BEEF-vdW on rev-vdW-DF2 geometries run on Cu(111) (clean surface), ordered monolayer of the sulfonic acid C10H5F17O3S (R-SO3H → RSO3* + ½ H2, R = 1H,1H,2H,2H-perfluorodecyl), packing density 3.04 molecules/nm², 1 per supercell (remark: not checked against measurements) finished: ΔE_rxn per molecule (vs uncoated surface + gas, negative if favourable) = -1.53 eV, work function of the unfunctionalized surface = 4.98 eV